binary-encounter-Bethe (BEB) theory on G0W0 levels//ωB97X-D3(BJ) run on gaseous IrCp(NH3), name: ammine(cyclopentadienyl)iridium (remark: not checked against measurements) finished: Maxwellian-averaged ionization rate coefficient at an electron temperature of 2 eV = 4.3e-15 m³/s, Maxwellian-averaged ionization rate coefficient at an electron temperature of 3 eV = 1.8e-14 m³/s, Maxwellian-averaged ionization rate coefficient at an electron temperature of 5 eV = 7e-14 m³/s, Maxwellian-averaged ionization rate coefficient at an electron temperature of 10 eV = 2.5e-13 m³/s